First-principles data

cesium indium iodide (CsIn4I5) (space group R-3m) by PBEsol → elastic constant C13 14.79 GPa, elastic constant C33 20.07 GPa, elastic constant C44 13.53 GPa, Poisson's ratio (Hill average) 0.326, longitudinal speed of sound in a polycrystal 2.269 km/s, transverse speed of sound in a polycrystal 1.152 km/s
sodium lutetium niobium oxide (NaLu2NbO6) (space group R3), R3 atomic arrangement with 12% mixed pairs by MS-B86bl (remark: doubtful: it includes the strain energy of another functional's geometry) → energy relative to the R3 order with 100% unlike pairs 115.4 meV/atom